| Compound | Symmetry | Case | Functional | Remark | Result | expt. |
|---|---|---|---|---|---|---|
| rhombohedral Sb | R-3m | - | revTPSS | - | unit-cell edge length a 4.325 Å; cell length c 11.227 Å | a = 4.301, c = 11.222 Å (A7, hexagonal axes) |
| Zn4Au2Rh | I4/mmm | 197Au Mössbauer effect | DFT-r2SCAN | - | quadrupole splitting ΔE_Q of Au -0.82 mm/s; V_zz at the Au nucleus -7.76 ×10²¹ V/m²; asymmetry parameter of the electric field gradient at Au 0.00 | - |
| GaN/In0.25Al0.125Ga0.625N heterostructure, coherently strained to (0001)-oriented GaN | - | - | HSE06 + SOC | this method failed a lab check: barrier for holes | valence band step from In0.25Al0.125Ga0.625N to GaN -0.152 eV | - |
| orthorhombic LaCrO3 (110) on top of tetragonal La2Pd2O5 (110) | - | - | r2SCAN+rVV10 with HSE06 band edges | - | valence band step from La2Pd2O5 to LaCrO3 -0.30 eV; conduction band step from La2Pd2O5 to LaCrO3 1.24 eV | - |
| MnZnAl2 | I-4m2 | - | r2SCAN + SOC | - | MAE/V 0.018 MJ/m³; magnetic anisotropy energy (MAE) 0.0062 meV per magnetic atom | - |
| YSe2 | P21/c | - | r2SCAN + SOC | The undoped crystal's own electrons and holes change the coefficient by 10 μV/K or more up to 10¹⁹ per cm³ at 600 K and up to 10¹⁹ at 900 K, and the second set's often at heavier doping and lower temperature too. Those values hang on the gap, and on giving electrons and holes the same relaxation time. r2SCAN usually makes a gap too narrow. HSE06 gives these bands a gap of 0.54 eV | intrinsic S at T = 600 K along the principal axis with the smallest σ -352 μV K⁻¹; intrinsic S at T = 900 K along the principal axis with the smallest σ -288 μV K⁻¹ | - |
| LaPtCuSn2 | P4/nmm | - | DFT-r2SCAN | - | V_zz at the Pt nucleus -4.42 ×10²¹ V/m²; asymmetry parameter of the electric field gradient at Pt 0.00 | - |
| Ga2PdMg3Y3 | P-62m | neutral vacancy on the Mg sublattice, Mg-rich | DFT-r2SCAN | ends as Ga on Mg's site beside a vacancy of Ga | defect formation energy 1.48 eV | - |